Computed values

With r2SCAN+rVV10, we obtain for C22H10O4 (P-1) an electrons per atom (filled shells, C 2p) of 2.7, a band centre from the valence band top (filled shells, C 2p) of -4.54 eV, an electrons per atom (filled shells, H 1s) of 0.7, a band centre from the valence band top (filled shells, H 1s) of -5.23 eV, an electrons per atom (filled shells, O 2p) of 4.6 and a band centre from the valence band top (filled shells, O 2p) of -2.90 eV.

With r2SCAN+rVV10, we obtain for C22H22CoN8O6S2 (P-1) an electrons per atom (filled shells, Co 3d) of 7.2, a band centre from the valence band top (filled shells, Co 3d) of -1.76 eV, an electrons per atom (filled shells, C 2p) of 2.7, a band centre from the valence band top (filled shells, C 2p) of -5.82 eV, an electrons per atom (filled shells, O 2p) of 4.8 and a band centre from the valence band top (filled shells, O 2p) of -4.56 eV.

Calculations on TaFeNiIr (Pmmm) with DFT-r2SCAN yield an electrons per atom (filled shells, Ir 5d) of 8.0 and a band centre from the Fermi level (filled shells, Ir 5d) of -3.79 eV.

Calculations on Ta3TeI4Br3 (P3m1) with r2SCAN+rVV10 yield an electrons per atom (filled shells, Ta 5d) of 4.0, a band centre from the valence band top (filled shells, Ta 5d) of -2.37 eV, an electrons per atom (filled shells, Te 5s) of 1.8, a band centre from the valence band top (filled shells, Te 5s) of -10.91 eV, an electrons per atom (filled shells, Te 5p) of 4.1 and a band centre from the valence band top (filled shells, Te 5p) of -2.56 eV.

Calculations on C9H17NO3 (P21) with r2SCAN+rVV10 yield an electrons per atom (filled shells, N 2p) of 3.8 and a band centre from the valence band top (filled shells, N 2p) of -4.58 eV.

Calculations on NaPbO(AsO4) (C2/c) with DFT-r2SCAN yield an electrons per atom (filled shells, Pb 6s) of 0.9, a band centre from the valence band top (filled shells, Pb 6s) of -6.83 eV, an electrons per atom (filled shells, Pb 6p) of 0.9, a band centre from the valence band top (filled shells, Pb 6p) of -3.49 eV, an electrons per atom (filled shells, As 4s) of 0.6 and a band centre from the valence band top (filled shells, As 4s) of -8.13 eV.

With r2SCAN+rVV10, we obtain for La5Al2Se2 (Cmce) an electrons per atom (filled shells, Se 4p) of 4.4 and a band centre from the Fermi level (filled shells, Se 4p) of -4.24 eV.

Calculations on V4Mn5Si (P4/mmm) with DFT-r2SCAN yield an electrons per atom (filled shells, V 3d) of 3.9, a band centre from the Fermi level (filled shells, V 3d) of -2.02 eV, an electrons per atom (filled shells, Mn 3d) of 5.8, a band centre from the Fermi level (filled shells, Mn 3d) of -2.60 eV, an electrons per atom (filled shells, Si 3p) of 3.1 and a band centre from the Fermi level (filled shells, Si 3p) of -4.63 eV.

Calculations on NiRh2InC (P4/mmm) with DFT-r2SCAN yield an electrons per atom (filled shells, Ni 3d) of 8.8, a band centre from the Fermi level (filled shells, Ni 3d) of -2.02 eV, an electrons per atom (filled shells, Rh 4d) of 8.1, a band centre from the Fermi level (filled shells, Rh 4d) of -3.21 eV, an electrons per atom (filled shells, In 5s) of 1.1 and a band centre from the Fermi level (filled shells, In 5s) of -7.23 eV.

Calculations on Ba8RhPd3 (C222) with DFT-r2SCAN yield an electrons per atom (filled shells, Ba 5p) of 6.0, a band centre from the Fermi level (filled shells, Ba 5p) of -14.09 eV, an electrons per atom (filled shells, Rh 4d) of 9.1, a band centre from the Fermi level (filled shells, Rh 4d) of -1.66 eV, an electrons per atom (filled shells, Pd 4d) of 9.7 and a band centre from the Fermi level (filled shells, Pd 4d) of -2.72 eV.

With r2SCAN+U, we obtain for MnAl2TiO6 (R3) an electrons per atom (filled shells, O 2p) of 5.1 and a band centre from the valence band top (filled shells, O 2p) of -3.90 eV.

With r2SCAN+rVV10, we obtain for C12H14Cl2N2Sn (P2_1/c) an electrons per atom (filled shells, Sn 5p) of 1.4, a band centre from the valence band top (filled shells, Sn 5p) of -3.24 eV, an electrons per atom (filled shells, C 2p) of 2.9, a band centre from the valence band top (filled shells, C 2p) of -4.50 eV, an electrons per atom (filled shells, Cl 3p) of 5.6 and a band centre from the valence band top (filled shells, Cl 3p) of -1.07 eV.